formula	case	theory	remark	result
reaction Ti(N(CH3)2)2* → Ti(CH3NCH2)(N(CH3)2)* + H* on N/Ti-terminated TiN(100)	-	RPBE//rev-vdW-DF2	the barrier may be too low, as DFT didn't follow the whole path; the top lies below the separated reactants or products	E_a from the adsorbed reactant 0.43 eV
Cu2O(100) with 5.6 bridging OH per nm² (a model of copper's native oxide)	reaction Mo(MeCp)(CO)2(NO) → Mo(CO)2(NO)* + MeCp* (Mo(MeCp)(CO)2(NO) = dicarbonyl(methylcyclopentadienyl)(nitrosyl)molybdenum), 1.43 nm² cell	HSE06-D3(BJ)//r2SCAN+rVV10	not checked against measurements	ΔE_r for forming the adsorbed products from the non-interacting reactants, with the surface annealed 0.60 eV